Computed values

compound & symmetry & method & calculated E_gap [eV] \\
\hline
B5PAsSb3 & R3m & optB86b-vdW & 0.5 \\